| compound | space group | functional | result |
|---|---|---|---|
| KLaSe4 | P4/nbm | r²SCAN+rVV10 | E$_{form}$ -1.42 eV per atom |
| Sn2GeSe3 | P3m1 | r²SCAN+rVV10 | formation energy relative to the convex hull 58 meV atom⁻¹; atomization energy per atom 3.52 eV per atom; D$_{calc}$ 5.91 g/cm³; energy of formation including the spin-orbit interaction -0.334 eV per atom |
| Br6 Li2 Sn1 | R$\bar{3}$ | r²SCAN+rVV10 | effective mass of conduction electrons within the a–b plane 1.8 m_0; m$_e$* along c 5.1 m_0 |
| C2 Mn1 O6 | R$\bar{3}$ | r²SCAN+U+rVV10 | mean-field estimate of the ordering temperature 95 K; θ$_{CW}$ 95 K |